DFT results

r²SCAN run on Fe2Au3B [P21/m] finished: volume = 13.7 Å³ per atom